In₂Te₅ in C2/m, monoclinic, +1.5% uniaxial strain along [010] | HSE06+D3(BJ) | computed direct gap E_g,dir 1.442 eV | elastic strain energy 1.204 meV per atom | uniaxial stress (tension positive) 0.808 GPa
HfTiCSi in Pmn2₁, orthorhombic | HSE06 | computed band gap 0.00 eV
Cs₃RbBr₃I in Amm2, orthorhombic | r2SCAN (remark: doubtful) | direction-averaged hole mass m_h (harmonic mean) 2.231 m0
Ti3GeTe8 in P2 | r2SCAN | mass per unit volume 6.073 g/cm^3 | mean distance to the closest neighbouring atom 2.729 Å | lattice parameter a 6.057 Å | unit-cell parameter b 8.010 Å | c lattice constant 6.971 Å | angle between the a and c axes of the conventional cell 90.07 deg
Mg₃HgTe₄ in P4̄3m, cubic | HSE06 | mean atomic volume 34.1 Å^3/atom
C₂BiO₃ in C2/m, monoclinic, -2.4% biaxial strain in the (100) plane, other dimensions held | TPSSh | computed direct gap E_g,dir 3.390 eV
LiAgSe in Cmme | r2SCAN (remark: doubtful) | m_e* 0.32 m0
SnGeSi₄ in P3m1, trigonal | HSE06 (remark: doubtful) | computed band gap 0.25 eV